DFT results

Crystal	Symmetry	Theory	net magnetization [Bohr magnetons per atom]
MgMoAl$_{2}$ intermetallic	I4/mmm, tetragonal	r2SCAN	0.00